DFT results

harmonic transition-state theory on optB88-vdW//rev-vdW-DF2 run on bond scission of adsorbed HCO that gives CO* and H* on ruthenium (10-11) (remark: the same calculation in rev-vdW-DF2 missed its lab check on barriers) finished: log10 of the forward rate constant in s⁻¹ (200 °C) = 8.3, log10 of the forward rate constant in s⁻¹ (300 °C) = 9.2, log10 of the forward rate constant in s⁻¹ (400 °C) = 9.9, log10 of the backward rate constant in s⁻¹ (300 °C, per site at unit coverages) = 2.1
scalar-relativistic MP2 run on titanium–tungsten neutral-atom pair in isolation, lowest electronic state found, spin-unrestricted (remark: less sure, as one determinant describes the pair poorly; unlike r2SCAN's) finished: net number of unpaired spins (1.6 Å apart) = 0.00, net number of unpaired spins (1.8 Å apart) = 2, net number of unpaired spins (2 Å apart) = 0.00
PBEsol on r²SCAN+rVV10 geometries run on SrTiO₃ perovskite, (111) film clamped to the lattice of CaRuO3, space group P-1, pseudocubic axes a ≤ b ≤ c (remark: not checked against measurements) finished: mean Born effective charge of Sr along a = 2.52 e, mean Born effective charge of Sr along b = 2.55 e, mean Born effective charge of Sr along c = 2.55 e, mean Born effective charge of Ti along a = 7.26 e, mean Born effective charge of Ti along b = 7.27 e, mean Born effective charge of Ti along c = 7.26 e
HISS run on V_O defect in the interface region of a-SiO₂ on a-InGaZnO₄, interface model 2, 2.1 Å into the amorphous InGaZnO4 from interface 2, at a site bonded to 1 Ga + 2 In + 1 Zn, Fermi level at the VBM of amorphous InGaZnO4, against O2 molecules (remark: one site in one model; not converged with the cell's size; a lower structure may be missing; not checked against measurements) finished: formation energy (charge +2) = -3.26 eV
LAK on r²SCAN geometries run on a-InGaZnO₄ (cooling rate 3 K/ps), O atom (bonded to 1 Ga and 2 Zn; 3.94 Å from the defect) at interstitial H (charge -1; as a hydroxyl; nearest metals Zn at 2.5 Å, Ga at 2.7 Å, Ga at 2.8 Å, Zn at 2.8 Å and In at 2.9 Å) (remark: such values missed their lab check; a learned potential made the glass; metals trap two of the electrons, and in HSE06 such forms are almost never as stable as charge +1) finished: quadrupole coupling C_Q of ¹⁷O = 4.83 MHz
B3LYP-D4/C-PCM with 12 explicit outer waters run on [Al(C₂H₇O₇P₂)(H₂O)₄]²⁺ complex in water, octahedral, singlet, ligand bound by 2 phosphoryl O, protonated at alcohol O and phosphoryl O ×3; ligand, in any protonation state: 1-hydroxyethane-1,1-diphosphonate finished: mean bond length from Al to the ligand's phosphoryl O = 1.887 Å, mean bond length from Al to water = 1.922 Å, number of hydrogen bonds donated to the outer waters = 11, number of hydrogen bonds accepted from the outer waters = 5
DFT (r2SCAN) run on diamond (carbon), Si_C-Hᵢ pair, charge +1, C1 symmetry, atom: the defect's H, with 2 C as neighbours finished: on-site force constant (stiffest axis, with all other atoms held) = 35.8 eV/Å², on-site force constant (middle axis, with all other atoms held) = 7.12 eV/Å², on-site force constant (softest axis, with all other atoms held) = 1.00 eV/Å², harmonic zero-point energy with H less that with D = 87 meV
PBEsol ΔSCF on HSE06 geometries run on Al₀.₂₅Ga₀.₇₅N with Si₃N₄ films on its polar faces, Si atom (bonded to 4 N at 1.65 to 1.77 Å; 3.1 Å from the defect's centre; 2.8 Å into the amorphous Si3N4 from the interface at the metal face (0001) of Al0.25Ga0.75N) at interstitial H (charge +1; 1.5 Å into the amorphous Si3N4 from the interface at the metal face (0001) of Al0.25Ga0.75N) in a stack (remark: atoms' shifts narrowly missed their lab check; one small model of the interface; the frozen core made Si's shifts 12% too large in test molecules) finished: core-level Si 2p binding-energy shift (relative to the mean line inside the amorphous Si3N4 without the defect) = -0.32 eV, initial-state part of the Si 2p shift (relative to the mean line inside the amorphous Si3N4 without the defect) = -0.32 eV, final-state (screening) part of the Si 2p shift (relative to the mean line inside the amorphous Si3N4 without the defect) = 0.00 eV
r²SCAN+rVV10 run on fluorine-terminated m-HfO₂(-111) with a F surface density of 18.3 nm⁻², reaction Hf* + F* + C2H6(g) → Hf(C2H5)* + HF(g) at a top Hf atom (originally bonded to already come out onto the surface, 6.3 Å from its site, and has 6 F), in a rebuilt form of the surface, 1.31 nm² cell (remark: not checked against measurements; the surface has many rebuilt forms, and lower ones may exist; the surface is metastable, as it has a lower form) finished: reaction energy of the ligand's uptake = 2.41 eV
rev-vdW-DF2//r²SCAN+rVV10 run on S-covered RuAl(110) at a coverage of 4.0 S atoms/nm², starting from the clean surface, removal of one surface atom as Ru(g), 1.00 nm² cell (remark: not checked against measurements; an upper bound; r2SCAN+rVV10's magnetism here may be an artefact) finished: removal energy (at the easiest site found, with any ligands taken from the surface) = 8.23 eV
hybrid DFT (HSE06) run on cubic boron arsenide (F-43m), point defect Se_As finished: distance from the Se atom to its nearest neighbour, B (charge 0) = 2.12 Å, displacement of the Se atom from the lattice site (charge 0) = 0.02 Å
r²SCAN+rVV10 run on clean (0001) surface of cobalt, etch step ClF3(g) → Cl (on 3 Co) + 3 F (each on 3 Co) (ClF3 breaking its Cl-F bond), 0.84 nm² cell finished: zero-point correction to the reaction energy (from the separated reactants to the product) = 0.01 eV
optB86b-vdW run on heterobilayer of InSe stacked on polar α-In₂Se₃, 1×1 on 1×1 cells, the polar layer strained to fit, the polar layer's dipole away from InSe, which lies on its sixfold side (remark: not checked against measurements) finished: interlayer binding energy = 20.06 meV/Å², interlayer spacing between the facing atomic planes = 2.920 Å, electrostatic potential step (vacuum above minus below) = -1.040 V
ωB97M-V//PBE0-D3(BJ) run on the gas-phase reaction Mo2Br8 → 2 MoBr4 (remark: not checked against measurements; a ground state's spin is unsure) finished: dissociation enthalpy at 298 K = 44.5 kJ/mol
HISS run on V_O filled by two H in amorphous In-Ga-Zn-O, In:Ga:Zn = 2:1:1, Fermi level at the conduction band minimum, against ½O2 and ½H2 (remark: a learned potential made the glass; not checked against measurements) finished: standard deviation over sites of the formation energy (charge +2) = 0.69 eV, standard deviation over sites of the formation energy (charge 0) = 0.43 eV
HSE06 on r²SCAN geometries run on zinc oxide (ZnO) (P6₃mc), Na_Zn at the inversion domain boundary with the IDB* structure on the (10-10) plane, charge -1 (remark: not checked against measurements) finished: segregation energy (on the site nearest the fault plane, negative if bound) = -0.087 eV
PBE0-D3(BJ)//ωB97X-D3(BJ) run on gaseous IrOI, name: iodooxoiridium (remark: not checked against measurements; a ground state's spin is unsure; probably a little low, as the bonds to iodine come out too short) finished: vertical electron affinity = 2.48 eV, anion vertical detachment energy = 2.73 eV
DFT (r2SCAN) run on fcc Cu bicrystal boundary of asymmetric tilt type, 19.1° about [111], plane pair (-1 5 -4)/(-1 2 -1) (remark: not checked against measurements; a lower structure may exist; sensitive to the k-points; may depend on the cell's size) finished: grain boundary energy = 0.91 J/m²
r²SCAN-D4//ωB97X-D3(BJ) run on gas-phase electron-impact dissociative ionization GeHCl₂ + e⁻ → H⁺ + GeCl₂ + 2e⁻ (remark: not checked against measurements) finished: thermochemical threshold energy at 0 K = 15.01 eV
r²SCAN (VASP) run on silicon carbide (SiC) (P6₃mc), Sc_Si at the (4,4) quadruple Shockley stacking fault (4SSF) on (0001), 4H polytype, Zhdanov numbers counted towards the Si face, charge -1 finished: Bader charge of Sc (on the site nearest the fault plane) = 1.7 e, shortest Sc-C distance (on the site nearest the fault plane) = 2.103 Å, displacement of Sc off its site (on the site nearest the fault plane) = 0.00 Å, Bader charge of Sc (far from the fault) = 1.7 e, shortest Sc-C distance (far from the fault) = 2.107 Å, displacement of Sc off its site (far from the fault) = 0.07 Å
r²SCAN+rVV10 run on O-doped wurtzite AlN with O on 6.25% of anion sites and charge-compensating vacancies on 2.08% of cation sites, (0001) film at -3% biaxial strain, Al47N45O3 cell finished: effective coordination number of Al = 4.0, mean bond length of Al = 1.855 Å, effective coordination number of N = 4.0, mean bond length of N = 1.858 Å, effective coordination number of O = 3.0, mean bond length of O = 1.801 Å
r²SCAN + T-matrix and Boltzmann transport run on cubic boron phosphide, point defect As_B, neutral, 1e20 defects/cm³ (remark: this method missed its lab check; rough, as its electronic state depends on the k-points) finished: mean phonon-defect scattering rate (1.5 THz) = 0.46 ns⁻¹, mean phonon-defect scattering rate (2 THz) = 2.0 ns⁻¹, mean phonon-defect scattering rate (3 THz) = 72 ns⁻¹, mean phonon-defect scattering rate (4 THz) = 270 ns⁻¹, mean phonon-defect scattering rate (6 THz) = 80 ns⁻¹, mean phonon-defect scattering rate (8 THz) = 120 ns⁻¹
HSE06 (partly with r²SCAN force constants) + T-matrix run on gallium arsenide (GaAs), point defect Ca_Ga, charge -1 (remark: not checked against measurements; the defect's scattering is probably a little low; a weak resonance can come from the cell's size; from a small supercell, whose images affect the defect strongly) finished: resonant phonon-scattering frequency = 1.4 THz
r²SCAN+rVV10//rev-vdW-DF2 run on CHCC(O)CCHCHC* dissociation into CCHCHCC(C)O* and CH* on Ir(111) (remark: not checked against measurements) finished: reaction energy (each species adsorbed separately) = -0.27 eV
ωB97M-V/SMD//B3LYP-D4 run on the aqueous cleavage of the Si-Si bond of SiH(OSiH3)2-SiH3 (a cluster model of silicon's native oxide) by water, 3 further explicit waters, in pure water, associative path (remark: this method missed its lab check) finished: Gibbs energy barrier at 25 °C (largest rise from the reactants or any minimum reached first) = 99.5 kJ/mol, log10 of the Eyring rate per bond in s⁻¹ (25 °C, in pure water) = -4.6
optB88-vdW//r²SCAN+rVV10 run on hydroxylated monoclinic ZrO2(-111), with 4.5 bridging OH per nm², reaction [C4H9O]* + Ru(tmm)(CO)3 → [C4H9O]Ru(tmm)(CO)2* + CO (Ru(tmm)(CO)3 = tricarbonyl(trimethylenemethane)ruthenium) at a full inhibitor layer of butanal (bound by butanal + H* → C4H9O*; 3.0 per nm²), less one molecule per cell,, 1.33 nm² cell (remark: not checked against measurements; the separated products may be too high) finished: reaction energy (from the separated reactants to the separated products) = 0.99 eV
PBEsol ΔSCF on r²SCAN+rVV10 geometries run on adsorbate-free Rh(111), Cl atom (in Cl5W; bonded to W) of reacted WCl6 (split into Cl5W (on Rh) and Cl (on Rh)), coverage 1.01 per nm² (remark: not checked against measurements; other products may be lower; a charge-transfer final state, so the main line may lie higher) finished: core-level Cl 2p3/2 binding-energy shift (relative to Cl bonded to W in gaseous WCl6, after adding the adsorbate-free surface's work function) = -2.62 eV
DFT (r2SCAN) run on Mo(110)–amorphous Al₂O₃–Mo(110) junction with O added at an areal density of 6.2 nm⁻², Mo atom (bonded to 2 O at 2.06 to 2.23 Å and 7 Mo at 2.60 to 3.25 Å; 2.9 Å from the defect's centre; in the electrode's outer plane) at a Mo vacancy (0.3 Å outside the electrode's outer plane) in a stack (remark: one small model of the interface; the stack has a lower, rebuilt form) finished: Bader charge of Mo (ground state) = 0.49 e
ωB97M-V without VV10//ωB97X-D3(BJ) run on gaseous Mo(CO)2(PMe3), name: dicarbonyl(trimethylphosphine)molybdenum finished: dipole moment = 6.17 D
DD-PBE0 on HSE06 geometries run on beta-silicon nitride, point defect Sb_N, charge -3, spin 1/2, on the N site with 3 Si at a mean 1.74 Å, about C1 symmetry (remark: this charge is never the stable one) finished: net spin on all the N atoms = 0.32 electrons, net spin on all the Sb atoms = 0.25 electrons, net spin on all the Si atoms = 0.43 electrons
LAK on r²SCAN geometries run on In-Ga-Zn oxide (amorphous, 3:1:1 metal atomic ratio), Zn atom (bonded to 4 O at 1.93 to 2.01 Å), defect-free, quenched sample 2 (remark: such values missed their lab check; a learned potential made the glass) finished: quadrupole coupling C_Q of ⁶⁷Zn = 22.2 MHz
ωB97M-V//r²SCAN+rVV10 run on a-SiO₂ with a surface OH coverage of 4.1 per nm², reaction O-H* + MoCp2H2 → O-MoH2(C5H5)* + CpH (MoCp2H2 = bis(cyclopentadienyl)dihydridomolybdenum), 1.45 nm² cell (remark: not checked against measurements; one patch of a glass that a learned potential made; the reference surface relaxed to a lower form; the slab has a lower form) finished: reaction energy (from the separated reactants to the adsorbed products) = -0.29 eV, reaction energy (from the separated reactants to the separated products) = 1.22 eV, desorption energy of the gaseous product = 1.51 eV